vdW-DF3-opt1 predicts that NbRhPtCu (I-4m2) (remark: doubtful: it includes the strain energy of another functional's geometry) has a formation energy per atom of -0.51 eV atom⁻¹. LDA gives Fe₁₀CoPd (C2/m) (remark: doubtful: it includes the strain energy of another functional's geometry) a formation energy per atom of 0.14 eV atom⁻¹. LDA predicts that Be₄FeSi (F-43m) has a formation energy per atom of -0.31 eV atom⁻¹. r²SCAN predicts that RuRh₂Pt₆ (C2/m) has a formation energy per atom of 0.00 eV atom⁻¹. r2SCAN+D3(BJ)-ATM gives V₃Al₂C (P4₁32) a formation energy per atom of -0.49 eV atom⁻¹. GGA-PBEsol predicts that Mg₂Zn₃Ga₄ (Fmmm) has a formation energy per atom of -0.06 eV atom⁻¹. LDA predicts that CaYAgAl (F-43m) (remark: doubtful: it includes the strain energy of another functional's geometry) has a formation energy per atom of -0.30 eV atom⁻¹. SevenNet-l3i5 (machine-learned potential) predicts that IrCuAl₂ (Cmme) has a formation energy per atom of -0.68 eV atom⁻¹.